Calculated properties

Formula; Case; Method; Remark; Result
clean In0.5Ga0.5As(001)-c(4×4)β surface; reaction 2 As (top layer) → As2(g) + a dimer vacancy (desorption of a group V dimer) at the two atoms of one dimer (bare As and bare As), the block's central dimer, A_cell = 1.38 nm²; RPBE//r²SCAN+rVV10; "not checked against measurements; for the first to leave a perfect terrace; one random arrangement of the alloy"; ΔE_rxn (separated products) 2.88 eV
hydroxylated monoclinic ZrO2(-111), with 4.5 bridging OH per nm²; "reaction BuSH → SBu* + H* (by S-H scission; BuSH = butanethiol), 1.33 nm² cell"; optB88-vdW//r²SCAN+rVV10; not checked against measurements; reaction energy from the separated reactants to the adsorbed products, with the surface annealed -1.29 eV
MoO2(C2H5)I* + H* → MoO2I* + C2H6* step on the (110) surface of Mo; -; r²SCAN+rVV10//rev-vdW-DF2; "this method puts whole depositions too far uphill; a bond is so stretched that an adsorbate may be little more than its pieces"; ΔEr (each adsorbed species calculated separately) 0.40 eV
the reaction SiH3OC(CH3)(CHC(CH3)(O))* → SiH2OC(CH3)(CHC(CH3)(O))* + H* on Si-terminated MnP-type RhSi(011) (axes b < a < c); -; rev-vdW-DF2; "not checked against measurements; a lower, chelated state may have been missed"; ΔEr (each adsorbed species calculated separately) -1.58 eV
OH-covered amorphous Al2O3 (7.2 nm⁻²); etch step *Al + *OH + HCl(g) → *Al-Cl + H2O(g) (HCl turning OH into H2O), surface area of 1.11 nm² per cell; r²SCAN+rVV10; "not checked against measurements; one patch of a glass that a learned potential made; the surface is metastable, as it has a lower form"; "net reaction energy including product desorption, relative to the separated reactants -0.45 eV; reaction energy to the adsorbed products, referenced to the separated reactants, excluding desorption -0.84 eV; desorption energy (E_des) of the gas-phase product 0.39 eV"
reaction (Cp)* → cyclo[CCHCHCHCH]* + H* on Al/Ni-terminated NiAl(110) precovered with 12.8 Al per nm²; in-plane cell area 0.94 nm²; RPBE//rev-vdW-DF2; "not checked against measurements; the surface itself rearranges"; ΔEr (each adsorbed species calculated separately) 0.92 eV
amorphous Si3N4 surface with 4.3 NH2 nm⁻² and 4.3 NH nm⁻²; "reaction [C3H4F3S]* + MoO2Cl2 → Cl* + [C3H4F3S]MoO2Cl at a full inhibitor layer of CF3C2H4SH (bound by CF3C2H4SH + NH2* → C3H4SF3* + NH3; 3.4 per nm²), less one molecule per cell,, A = 1.16 nm² per cell"; optB88-vdW//r²SCAN+rVV10; "not checked against measurements; its edge-sharing tetrahedra may be unusually reactive; one patch of a glass that a learned potential made; the by-product is still bonded; the reference layer relaxed to a lower form; the slab has a lower form"; energy of the intermediate complex still containing the by-product with respect to the isolated reactants 0.57 eV
reaction CH3CH2C* → CH3CHC* + H* on Si-terminated ZrSi2(021) (axes c < a < b); -; r²SCAN+rVV10//rev-vdW-DF2; not checked against measurements; ΔEr (each adsorbed species calculated separately) 0.17 eV
reaction Ti(cyclo[CCHCHCHCH])(CH3)2(Cp)* → Ti(CH3)2(Cp)* + cyclo[CCHCHCHCH]* on Al-terminated Al3Ti(110); -; rev-vdW-DF2; this method puts whole depositions too far uphill; ΔEr (each adsorbed species calculated separately) 0.05 eV
the reaction CH3C* → CH2C* + H* on Al/Co-terminated CoAl(110); -; rev-vdW-DF2; not checked against measurements; ΔEr (each adsorbed species calculated separately) -0.20 eV
bare cobalt(0001); "reaction MoCl5 → MoCl5* (between the inhibitors) at a full inhibitor layer of acetic acid (bound by AcOH → C2H3O2* + ½ H2; 6.8 per nm²), less one molecule per cell,, A = 1.47 nm² per cell"; optB88-vdW//r²SCAN+rVV10; "not checked against measurements; other bonds change too; the inhibitors move aside, over an unknown barrier"; final-state energy with products adsorbed, relative to reactants at infinite separation -2.41 eV
CH2C* + O* → CHC* + OH* step on the (0001) surface of Ru; -; r²SCAN+rVV10//rev-vdW-DF2; not checked against measurements; ΔEr (each adsorbed species calculated separately) 0.63 eV
splitting of adsorbed SiClF into adsorbed SiF and one chlorine adatom on the silicon-terminated (10-11) plane of hexagonal MoSi2; -; RPBE//rev-vdW-DF2; not checked against measurements; ΔEr (each adsorbed species calculated separately) -0.20 eV
Al(CH3CH(CH2)CH3)Cl2* decomposition to Al(CH3CH(CH2)CH3)Cl* + Cl* over the Al/Ir-terminated (110) surface of IrAl; -; RPBE//rev-vdW-DF2; this method puts whole depositions too far uphill; ΔEr (each adsorbed species calculated separately) 0.02 eV
the reaction CH3OH* → CH2OH* + H* on W(110); -; r²SCAN+rVV10//rev-vdW-DF2; not checked against measurements; ΔEr (each adsorbed species calculated separately) -0.80 eV
the reaction Ti(cyclo[CCHCHCHCH])Cl3* → TiCl3* + cyclo[CCHCHCHCH]* on Al-terminated γ-TiAl(110); -; optB88-vdW//rev-vdW-DF2; this method puts whole depositions too far uphill; ΔEr (each adsorbed species calculated separately) 0.50 eV
adsorbate-free Si(001)-2×1 with SB steps in the rebonded configuration; reaction SbH3(g) → SbH2* + H* (dissociative adsorption) at two neighbouring rebonded atoms at a step's foot (bare Si and bare Si), A = 4.73 nm² per surface cell; RPBE//r²SCAN+rVV10; "not checked against measurements; a structure isn't fully relaxed; its electronic state is in doubt; the steps were kept buckled, though a level form with spins is lower in some methods"; energy change on going from the separated reactants to the product -2.09 eV
amorphous HfO2 with 6.7×10¹⁴ OH/cm²; "reaction O-[C3H7Cl2Si]* + HfCp(NMe2)3 → O-Hf(C5H5)(NMe2)2* + [C3H7Cl2Si]NMe2* (HfCp(NMe2)3 = (cyclopentadienyl)tris(dimethylamido)hafnium) at a full inhibitor layer of trichloro(propyl)silane (bound by Si(nPr)Cl3 + H* → SiC3H7Cl2* + HCl; 2.5 per nm²), less one molecule per cell,, A = 1.19 nm² per cell"; rev-vdW-DF2//r²SCAN+rVV10; "not checked against measurements; one patch of a glass that a learned potential made; other bonds change too"; final-state energy with products adsorbed, relative to reactants at infinite separation -0.60 eV
SiHOC(CH3)(CHC(CH3)(O))(ads) → SiOC(CH3)(CHC(CH3)(O))(ads) + H(ads) on Ni(111); -; RPBE//rev-vdW-DF2; not checked against measurements; ΔEr (each adsorbed species calculated separately) -0.10 eV
reaction Mo(C6H6)* → Mo* + C6H6* on Mo/N-terminated β-Mo2N(001); -; optB88-vdW//rev-vdW-DF2; this method puts whole depositions too far uphill; ΔEr (each adsorbed species calculated separately) -0.19 eV
loss of one H atom from adsorbed CCHCHCHCHC to the Rh(111) surface, leaving CCHCHCCHC* and H*; -; optB88-vdW//rev-vdW-DF2; not checked against measurements; ΔEr (each adsorbed species calculated separately) 0.28 eV
reaction Co(tmeda)Cl2* + SiH3* → Co(tmeda)Cl* + SiH3Cl* on Co/Si-terminated CoSi(100); tmeda: tetramethylethylenediamine; RPBE//rev-vdW-DF2; this method puts whole depositions too far uphill; ΔEr (each adsorbed species calculated separately) 0.11 eV
methylated a-SiO2 representing SiOCH, with surface densities of 2.8 nm⁻² for Si-CH3 and 1.4 nm⁻² for OH; "reaction [C2H3O2]* + MoO2Cl2 → Cl* + [C2H3O2]MoO2Cl at a full inhibitor layer of acetic acid (bound by AcOH + OH* → C2H3O2* + H2O; 0.7 per nm²), A = 1.45 nm² per cell"; ωB97M-V//r²SCAN+rVV10; "not checked against measurements; one patch of a glass that a learned potential made; the slab may have a lower form"; "final-state energy with products adsorbed, relative to reactants at infinite separation -0.43 eV; energy of the separated products relative to the separated reactants 0.29 eV"
Cu2O(100) with 5.6 bridging OH/nm² (model of native copper oxide); reaction pyridine → C5H4N* + H* (by C-H scission), A = 1.43 nm² per cell; HSE06-D3(BJ)//r²SCAN+rVV10; not checked against measurements; reaction energy from the separated reactants to the adsorbed products, with the surface annealed -0.35 eV